rutile SnO2 in #136, point defect Ti_Sn, neutral, defect concentration 1 × 10²⁰ cm⁻³ by HSE06 (partly with r²SCAN force constants) + T-matrix and Boltzmann transport (remark: the same calculation in r2SCAN missed its lab check) => mean phonon-defect scattering rate (1.5 THz) 0.33 ns⁻¹, mean phonon-defect scattering rate (2 THz) 1.0 ns⁻¹, mean phonon-defect scattering rate (3 THz) 7.7 ns⁻¹, mean phonon-defect scattering rate (4 THz) 14 ns⁻¹, mean phonon-defect scattering rate (6 THz) 39 ns⁻¹, mean phonon-defect scattering rate (8 THz) 71 ns⁻¹
zinc-blende InP in #216, point defect Cl_P, [defect] = 1×10²⁰ cm⁻³, q = +2, ignoring scattering from mobile carriers by PBEsol (partly with r²SCAN force constants) + T-matrix and Boltzmann transport (remark: the same calculation in r2SCAN missed its lab check on dopants that give free carriers; the defect's scattering is probably a little low) => mean phonon-defect scattering rate (0.5 THz) 0.11 ns⁻¹, mean phonon-defect scattering rate (1 THz) 3.6 ns⁻¹, mean phonon-defect scattering rate (1.5 THz) 47 ns⁻¹, mean phonon-defect scattering rate (2 THz) 49 ns⁻¹, mean phonon-defect scattering rate (3 THz) 150 ns⁻¹
wurtzite GaN in #186, point defect Sc_Ga, neutral, defect concentration 1 × 10²⁰ cm⁻³ by PBEsol (partly with r²SCAN force constants) + T-matrix and Boltzmann transport (remark: the same calculation in r2SCAN missed its lab check; from a small supercell, whose images affect the defect strongly) => mean phonon-defect scattering rate (1 THz) 0.076 ns⁻¹, mean phonon-defect scattering rate (1.5 THz) 0.37 ns⁻¹, mean phonon-defect scattering rate (2 THz) 1.2 ns⁻¹, mean phonon-defect scattering rate (3 THz) 5.9 ns⁻¹, mean phonon-defect scattering rate (4 THz) 18 ns⁻¹, mean phonon-defect scattering rate (6 THz) 12 ns⁻¹
tetragonal GeO2, point defect Ga_Ge, [defect] = 1×10²⁰ cm⁻³, q = -1, ignoring scattering from mobile carriers by HSE06 (partly with r²SCAN force constants) + T-matrix and Boltzmann transport (remark: the same calculation in r2SCAN missed its lab check on dopants that give free carriers; the defect's scattering is probably a little low) => mean phonon-defect scattering rate (1.5 THz) 0.026 ns⁻¹, mean phonon-defect scattering rate (2 THz) 0.079 ns⁻¹, mean phonon-defect scattering rate (3 THz) 0.53 ns⁻¹, mean phonon-defect scattering rate (4 THz) 4.5 ns⁻¹, mean phonon-defect scattering rate (6 THz) 19 ns⁻¹, mean phonon-defect scattering rate (8 THz) 24 ns⁻¹
beta-Ga2O3 in #12, point defect Zn_Ga, tetrahedrally coordinated Ga site, charge state -1, free-carrier scattering neglected, defect concentration 1 × 10²⁰ cm⁻³ by HSE06 (partly with r²SCAN force constants) + T-matrix and Boltzmann transport (remark: the same calculation in r2SCAN missed its lab check on dopants that give free carriers; the defect's scattering is probably a little low; the longest shear waves are probably too slow) => mean phonon-defect scattering rate (1 THz) 0.084 ns⁻¹
zinc-blende AlSb, point defect Si_Al, [defect] = 1×10²⁰ cm⁻³, q = +1, ignoring scattering from mobile carriers by r²SCAN + T-matrix and Boltzmann transport (remark: this method missed its lab check on dopants that give free carriers; the defect's scattering is probably a little low) => mean phonon-defect scattering rate (0.5 THz) 0.0040 ns⁻¹, mean phonon-defect scattering rate (1 THz) 0.095 ns⁻¹, mean phonon-defect scattering rate (1.5 THz) 1.8 ns⁻¹, mean phonon-defect scattering rate (2 THz) 12 ns⁻¹, mean phonon-defect scattering rate (3 THz) 16 ns⁻¹
ZB gallium(III) arsenide, Br at the As position, charge +2, no free-carrier scattering, 1e20 defects/cm³ by r²SCAN + T-matrix and Boltzmann transport (remark: this method missed its lab check on dopants that give free carriers; the defect's scattering is probably a little low) => mean phonon-defect scattering rate (0.5 THz) 0.053 ns⁻¹, mean phonon-defect scattering rate (1 THz) 1.1 ns⁻¹, mean phonon-defect scattering rate (1.5 THz) 9.4 ns⁻¹, mean phonon-defect scattering rate (2 THz) 38 ns⁻¹, mean phonon-defect scattering rate (3 THz) 61 ns⁻¹, mean phonon-defect scattering rate (4 THz) 91 ns⁻¹
C in Fd-3m, Be on C's site, charge -2, no free-carrier scattering, 1e20 defects/cm³ by PBEsol (partly with r²SCAN force constants) + T-matrix and Boltzmann transport (remark: the same calculation in r2SCAN missed its lab check on dopants that give free carriers; from a small supercell, whose images affect the defect strongly) => mean phonon-defect scattering rate (4 THz) 0.062 ns⁻¹, mean phonon-defect scattering rate (6 THz) 0.32 ns⁻¹, mean phonon-defect scattering rate (8 THz) 1.1 ns⁻¹, mean phonon-defect scattering rate (12 THz) 7.4 ns⁻¹, mean phonon-defect scattering rate (16 THz) 53 ns⁻¹, mean phonon-defect scattering rate (24 THz) 53 ns⁻¹
zinc-blende SiC, point defect Hf_Si, neutral, defect concentration 1 × 10²⁰ cm⁻³ by r²SCAN + T-matrix and Boltzmann transport (remark: this method missed its lab check) => mean phonon-defect scattering rate (2 THz) 4.3 ns⁻¹, mean phonon-defect scattering rate (3 THz) 120 ns⁻¹, mean phonon-defect scattering rate (4 THz) 680 ns⁻¹, mean phonon-defect scattering rate (6 THz) 91 ns⁻¹, mean phonon-defect scattering rate (8 THz) 85 ns⁻¹, mean phonon-defect scattering rate (12 THz) 67 ns⁻¹
diamond cubic Si, point defect Li_Si, 1 × 10^20 defects per cm^3, each with charge -1 and 2 unpaired electrons, no phonon scattering by free carriers by HSE06 (partly with r²SCAN force constants) + T-matrix and Boltzmann transport (remark: the same calculation in r2SCAN missed its lab check on dopants that give free carriers; leaves out scattering by the defect's spin or reorientation; rough, as its electronic state depends on the k-points; rough, as an atom is too loosely held to be harmonic) => mean phonon-defect scattering rate (1 THz) 350 ns⁻¹, mean phonon-defect scattering rate (1.5 THz) 7.7 ns⁻¹, mean phonon-defect scattering rate (2 THz) 29 ns⁻¹, mean phonon-defect scattering rate (3 THz) 290 ns⁻¹, mean phonon-defect scattering rate (4 THz) 150 ns⁻¹, mean phonon-defect scattering rate (6 THz) 150 ns⁻¹
ZnInGaO4 in R3m, interstitial F, ordered model, charge -1, no free-carrier scattering, 1e20 defects/cm³ by PBEsol (partly with r²SCAN force constants) + T-matrix and Boltzmann transport (remark: the same calculation in r2SCAN missed its lab check on dopants that give free carriers; the defect's scattering is probably a little low; the real, disordered material conducts heat much less well) => mean phonon-defect scattering rate (0.5 THz) 0.031 ns⁻¹, mean phonon-defect scattering rate (1 THz) 0.50 ns⁻¹, mean phonon-defect scattering rate (1.5 THz) 2.8 ns⁻¹, mean phonon-defect scattering rate (2 THz) 18 ns⁻¹, mean phonon-defect scattering rate (3 THz) 34 ns⁻¹, mean phonon-defect scattering rate (4 THz) 48 ns⁻¹
periclase (MgO), point defect As_O, [defect] = 1×10²⁰ cm⁻³, q = -1, ignoring scattering from mobile carriers by r²SCAN + T-matrix and Boltzmann transport (remark: this method missed its lab check on dopants that give free carriers; the defect's scattering is probably a little low) => mean phonon-defect scattering rate (2 THz) 0.89 ns⁻¹, mean phonon-defect scattering rate (3 THz) 5.8 ns⁻¹, mean phonon-defect scattering rate (4 THz) 37 ns⁻¹, mean phonon-defect scattering rate (6 THz) 340 ns⁻¹, mean phonon-defect scattering rate (8 THz) 190 ns⁻¹, mean phonon-defect scattering rate (12 THz) 280 ns⁻¹
beta-Si3N4, vanadium atom occupying a Si lattice site, 1 × 10^20 defects per cm^3, each with charge -1 and 2 unpaired electrons, no phonon scattering by free carriers by PBEsol (partly with r²SCAN force constants) + T-matrix and Boltzmann transport (remark: the same calculation in r2SCAN missed its lab check on dopants that give free carriers; the defect's scattering is probably a little low; leaves out scattering by the defect's spin or reorientation; this method makes the pure crystal's conductivity far too high) => mean phonon-defect scattering rate (2 THz) 1.9 ns⁻¹, mean phonon-defect scattering rate (3 THz) 29 ns⁻¹, mean phonon-defect scattering rate (4 THz) 140 ns⁻¹, mean phonon-defect scattering rate (6 THz) 190 ns⁻¹, mean phonon-defect scattering rate (8 THz) 160 ns⁻¹, mean phonon-defect scattering rate (12 THz) 110 ns⁻¹
wurtzite ZnO in #186, point defect Ta_Zn, [defect] = 1×10²⁰ cm⁻³, q = +3, ignoring scattering from mobile carriers by HSE06 (partly with r²SCAN force constants) + T-matrix and Boltzmann transport (remark: the same calculation in r2SCAN missed its lab check on dopants that give free carriers; the defect's scattering is probably a little low; the longest shear waves are probably too slow) => mean phonon-defect scattering rate (0.5 THz) 0.50 ns⁻¹, mean phonon-defect scattering rate (1 THz) 8.1 ns⁻¹
zinc-blende AlP in #216, point defect Ga_Al, neutral, defect concentration 1 × 10²⁰ cm⁻³ by HSE06 (partly with r²SCAN force constants) + T-matrix and Boltzmann transport (remark: the same calculation in r2SCAN missed its lab check) => mean phonon-defect scattering rate (1 THz) 0.096 ns⁻¹, mean phonon-defect scattering rate (1.5 THz) 0.63 ns⁻¹, mean phonon-defect scattering rate (2 THz) 3.1 ns⁻¹, mean phonon-defect scattering rate (3 THz) 75 ns⁻¹, mean phonon-defect scattering rate (4 THz) 69 ns⁻¹, mean phonon-defect scattering rate (6 THz) 38 ns⁻¹
cubic GaSb, point defect In_Ga, neutral, defect concentration 1 × 10²⁰ cm⁻³ by HSE06 (partly with r²SCAN force constants) + T-matrix and Boltzmann transport (remark: the same calculation in r2SCAN missed its lab check) => mean phonon-defect scattering rate (0.5 THz) 0.015 ns⁻¹, mean phonon-defect scattering rate (1 THz) 0.54 ns⁻¹, mean phonon-defect scattering rate (1.5 THz) 33 ns⁻¹, mean phonon-defect scattering rate (2 THz) 24 ns⁻¹, mean phonon-defect scattering rate (3 THz) 1.9 ns⁻¹
zinc-blende GaP in F-43m, Mo on Ga's site, charge +1, 2 unpaired electrons, no free-carrier scattering, 1e20 defects/cm³ by r²SCAN + T-matrix and Boltzmann transport (remark: this method missed its lab check on dopants that give free carriers; the defect's scattering is probably a little low; leaves out scattering by the defect's spin or reorientation) => mean phonon-defect scattering rate (0.5 THz) 0.0070 ns⁻¹, mean phonon-defect scattering rate (1 THz) 0.12 ns⁻¹, mean phonon-defect scattering rate (1.5 THz) 0.77 ns⁻¹, mean phonon-defect scattering rate (2 THz) 3.3 ns⁻¹, mean phonon-defect scattering rate (3 THz) 33 ns⁻¹
zinc-blende InAs in F-43m, Ge on In's site, charge +1, no free-carrier scattering, 1e20 defects/cm³ by r²SCAN + T-matrix and Boltzmann transport (remark: this method missed its lab check on dopants that give free carriers; the defect's scattering is probably a little low; the host's gap nearly or wholly closes in this functional) => mean phonon-defect scattering rate (0.5 THz) 0.028 ns⁻¹, mean phonon-defect scattering rate (1 THz) 0.99 ns⁻¹, mean phonon-defect scattering rate (1.5 THz) 18 ns⁻¹, mean phonon-defect scattering rate (2 THz) 54 ns⁻¹
c-BN, point defect Cr_B, 1 × 10^20 defects per cm^3, each with charge +1 and 2 unpaired electrons, no phonon scattering by free carriers by PBEsol (partly with r²SCAN force constants) + T-matrix and Boltzmann transport (remark: the same calculation in r2SCAN missed its lab check on dopants that give free carriers; the defect's scattering is probably a little low; leaves out scattering by the defect's spin or reorientation; from a small supercell, whose images affect the defect strongly) => mean phonon-defect scattering rate (3 THz) 0.72 ns⁻¹, mean phonon-defect scattering rate (4 THz) 3.6 ns⁻¹, mean phonon-defect scattering rate (6 THz) 210 ns⁻¹, mean phonon-defect scattering rate (8 THz) 200 ns⁻¹, mean phonon-defect scattering rate (12 THz) 75 ns⁻¹, mean phonon-defect scattering rate (16 THz) 100 ns⁻¹
zinc-blende GeSi in #216, point defect Cu_Ge, ordered structure, -1 charge state, defect concentration 1×10²⁰ cm⁻³, electron-phonon scattering neglected by r²SCAN + T-matrix and Boltzmann transport (remark: this method missed its lab check on dopants that give free carriers; rough, as its electronic state depends on the k-points; the real, disordered material conducts heat much less well; sensitive to a small gap between the defect's levels) => mean phonon-defect scattering rate (0.5 THz) 0.27 ns⁻¹, mean phonon-defect scattering rate (1 THz) 7.3 ns⁻¹, mean phonon-defect scattering rate (1.5 THz) 120 ns⁻¹, mean phonon-defect scattering rate (2 THz) 220 ns⁻¹, mean phonon-defect scattering rate (3 THz) 79 ns⁻¹, mean phonon-defect scattering rate (4 THz) 67 ns⁻¹
monoclinic HfO2 in P21/c, H on O's site, threefold O site, charge +1, no free-carrier scattering, 1e20 defects/cm³ by PBEsol (partly with r²SCAN force constants) + T-matrix and Boltzmann transport (remark: the same calculation in r2SCAN missed its lab check on dopants that give free carriers; the defect's scattering is probably a little low; the host's anharmonic force constants fit less well than usual) => mean phonon-defect scattering rate (1.5 THz) 1.2 ns⁻¹, mean phonon-defect scattering rate (2 THz) 4.3 ns⁻¹, mean phonon-defect scattering rate (3 THz) 18 ns⁻¹, mean phonon-defect scattering rate (4 THz) 26 ns⁻¹, mean phonon-defect scattering rate (6 THz) 44 ns⁻¹, mean phonon-defect scattering rate (8 THz) 59 ns⁻¹
c-BP, point defect As_B, neutral, defect concentration 1 × 10²⁰ cm⁻³ by HSE06 (partly with r²SCAN force constants) + T-matrix and Boltzmann transport (remark: the same calculation in r2SCAN missed its lab check; rough, as its electronic state depends on the k-points; the force constants are rough) => mean phonon-defect scattering rate (1.5 THz) 0.45 ns⁻¹, mean phonon-defect scattering rate (2 THz) 2.0 ns⁻¹, mean phonon-defect scattering rate (3 THz) 80 ns⁻¹, mean phonon-defect scattering rate (4 THz) 240 ns⁻¹, mean phonon-defect scattering rate (6 THz) 77 ns⁻¹, mean phonon-defect scattering rate (8 THz) 120 ns⁻¹
wurtzite AlN, point defect Mg_Al, [defect] = 1×10²⁰ cm⁻³, q = -1, ignoring scattering from mobile carriers by r²SCAN + T-matrix and Boltzmann transport (remark: this method missed its lab check on dopants that give free carriers; the defect's scattering is probably a little low) => mean phonon-defect scattering rate (2 THz) 0.073 ns⁻¹, mean phonon-defect scattering rate (3 THz) 0.38 ns⁻¹, mean phonon-defect scattering rate (4 THz) 1.3 ns⁻¹, mean phonon-defect scattering rate (6 THz) 13 ns⁻¹, mean phonon-defect scattering rate (8 THz) 42 ns⁻¹, mean phonon-defect scattering rate (12 THz) 24 ns⁻¹
cubic In2O3, V_O, [defect] = 1×10²⁰ cm⁻³, q = +2, ignoring scattering from mobile carriers by PBEsol (partly with r²SCAN force constants) + T-matrix and Boltzmann transport (remark: the same calculation in r2SCAN missed its lab check on dopants that give free carriers; the defect's scattering is probably a little low; the change in the bonds probably reaches beyond the atoms calculated; a lower structure may have been missed; this charge state may not be the stable one) => mean phonon-defect scattering rate (0.5 THz) 0.042 ns⁻¹, mean phonon-defect scattering rate (1 THz) 0.71 ns⁻¹, mean phonon-defect scattering rate (1.5 THz) 3.8 ns⁻¹, mean phonon-defect scattering rate (2 THz) 14 ns⁻¹, mean phonon-defect scattering rate (3 THz) 67 ns⁻¹, mean phonon-defect scattering rate (4 THz) 59 ns⁻¹